First-principles data

According to BEEF-vdW, on RPBE's structures, the (100) Sc₃ZrO surface (P4/mmm) (slab: large) (remark: relaxed again into space group Pm-3m) has a BEEF-vdW hydrogen adsorption energy E_ads of -0.80 eV.
According to r²SCAN+rVV10, the (11-23) CdGa₄P₄S surface (R3m) (remark: may be polar) has a surface energy σ of 1.12 J/m^2.
According to RPBE, the (110) ScRuGa₃ surface (Pm-3m) has an energy of hydrogen adsorption with the revised Perdew–Burke–Ernzerhof (RPBE) functional of -0.31 eV, an adsorption energy of CO calculated with the RPBE functional of -1.78 eV and a RPBE adsorption energy of H relative to that of CO of 1.47 eV.
According to r²SCAN, Hf₂NbTl (P4/mmm) has a degree of elongation of the equilibrium particle shape of 1, a Wulff shape flatness of 1.19, a percentage area of the main crystallographic form in the equilibrium habit of 28 %, an area-averaged γ of the equilibrium crystal shape (ECS) of 1.726 J/m^2, a formation energy at a particle size of 5 nm of 0.241 eV per atom and a Wulff shape sphericity Ψ of 0.94.
At the RPBE level, the (10-14) K₂(N₃)Br surface (R-3m) (remark: relaxed again to a volume 11% larger than its try's) shows an energy of hydrogen adsorption with the revised Perdew–Burke–Ernzerhof (RPBE) functional of 1.08 eV.
At the PET-MAD, by classical dynamics level, TaMoC (C2/m) (temperature: 1600) shows an average linear CTE (300–1600 K, MD with a universal MLIP) of 6.0 ppm/K.
At the a search for surface states (r²SCAN+rVV10) level, ZnInPTe (R3m) shows a calculated intrusion of empty surface bands into the bulk gap of 0.00 eV, a calculated extent of occupied surface states into the band gap of 0.02 eV and a calculated energy range of the band gap covered by surface states of 0.02 eV.
According to r²SCAN+rVV10, BaCuScTe3 (Cmcm) has a bulk elastic modulus of 45 GPa.